{"formula": "monoclinic BaAg2SnSe2S2", "sg": "C2", "xc": "r²SCAN+rVV10", "C46 [GPa]": -2.6}
{"formula": "orthorhombic Ca2GaGe", "sg": "Amm2", "xc": "DFT (r2SCAN)", "R at λ = 450 nm [%]": 43, "R at λ = 550 nm [%]": 45, "R at λ = 633 nm [%]": 49, "R at λ = 650 nm [%]": 48}